DFT results

Calculations on one impact of a neutral 35 eV Ar atom on Si(100)-(2×1) with Cl-saturated dimers (1 Cl on each dimer Si) (incident along the normal, on a line that passes 1.91 Å from Si 1.2 Å below the top and 0.14 Å from Si 2.5 Å below the top, slab at 0 K) with r²SCAN molecular dynamics (remark: one trajectory, not a mean) yield a projectile–Cl d_min over the whole run of 2.62 angstrom, a projectile–Si d_min over the whole run of 1.49 angstrom, a maximum recoil energy of any Si target atom of 21.81 eV and a maximum recoil energy of any Cl target atom of 0.13 eV.